| Compound | Space group | Functional | Result |
|---|---|---|---|
| tetragonal Zr5Co3Ni | I4mm, no. 107 | r2SCAN | cell volume per atom 17.2 Å³/atom |
| cubic YbAg5 | F-43m, no. 216 | r2SCAN | cell volume per atom 19.7 Å³/atom |
| CaZrN2 | R-3m | r2SCAN | electronic part of the relative permittivity at the r²SCAN level 8.59 |
| trigonal Tl2SnF6 | P-3m1, no. 164 | r2SCAN | net magnetic moment μ 0.00 Bohr magnetons per atom |